At the BEEF-vdW on rev-vdW-DF2 geometries level, an ordered monolayer of the carboxylic acid C13H10O2 (R-COOH → RCOO* + ½ H2, R = biphenyl-4-yl) on bare Pt(111) (3.75 molecules per nm², 1 per cell) (remark: this kind of calculation missed its lab check; such changes were mostly too negative) shows a work function shift ΔΦ on coating of -1.82 eV.

According to optB88-vdW on rev-vdW-DF2 geometries, an ordered monolayer of the alcohol C12H26O (R-OH → RO* + H*, R = dodecyl, H* on a surface anion) on bare rutile GeO$_{2}$(110) (2.8 molecules/nm², 1 per cell) (remark: this kind of calculation missed its lab check; sensitive to the slab's thickness; such changes were mostly too negative) has a coating-induced work function change Δφ from the vacuum level shift under flat-band conditions of -1.59 eV.

At the rev-vdW-DF2 level, an ordered monolayer of the phosphonic acid C6H2F5O3P (R-PO(OH)2 → RPO3H* + H*, R = pentafluorophenyl, H* on a surface anion) on bare AlN(10-10) (2.59 molecules per nm², 2 per cell) (remark: this kind of calculation missed its lab check; such changes were mostly too negative; protons moved, so the layer isn't quite the equation's product) shows a coating-induced work function change Δφ from the vacuum level shift under flat-band conditions of 2.15 eV.

At the optB88-vdW on rev-vdW-DF2 geometries level, an ordered monolayer of the carboxylic acid C7HF5O2 (R-COOH → RCOO* + H*, R = pentafluorophenyl, H* on a surface anion) on pristine GaN(10-10) (3.04 molecules/nm², 1 per cell) (remark: this kind of calculation missed its lab check; such changes were mostly too negative) shows a coating-induced work function change Δφ from the vacuum level shift under flat-band conditions of -0.36 eV.

At the optB88-vdW on rev-vdW-DF2 geometries level, an ordered monolayer of the phosphonic acid C18H39O3P (R-PO(OH)2 → RPO3* + H2, R = octadecyl) on pristine NiAl(110) (3.46 molecules/nm², 2 per cell) (remark: this kind of calculation missed its lab check; such changes were mostly too negative; noisy by about 0.05 eV; the molecules pull a cation off the surface, and may etch it) shows a work function shift ΔΦ on coating of -1.69 eV.

According to r2SCAN+rVV10 on rev-vdW-DF2 geometries, an ordered monolayer of the thiol C11H24S (R-SH → RS* + ½ H2, R = undecyl) on bare Rh(111) (4.6 molecules per nm², 2 per cell) (remark: this kind of calculation missed its lab check; such changes were mostly too negative) has a work function shift ΔΦ on coating of -1.67 eV.

According to optB88-vdW on rev-vdW-DF2 geometries, an ordered monolayer of the thiol C11H22S (R-SH → RS* + ½ H2, R = undec-10-enyl) on bare Cu(100) (3.94 molecules per nm², 1 per cell) (remark: this kind of calculation missed its lab check; without the metal adatoms that real thiolates bind; such changes were mostly too negative; noisy by about 0.05 eV) has a work function shift ΔΦ on coating of -1.13 eV.

According to r2SCAN+rVV10 on rev-vdW-DF2 geometries, an ordered monolayer of the amine C4H11N (R-NH2 → RNH2*, R = butyl) on clean Ag(111) single-crystal surface (4.63 molecules/nm², 1 per cell) (remark: this kind of calculation missed its lab check; such changes were mostly too negative) has a work function shift ΔΦ on coating of -2.39 eV.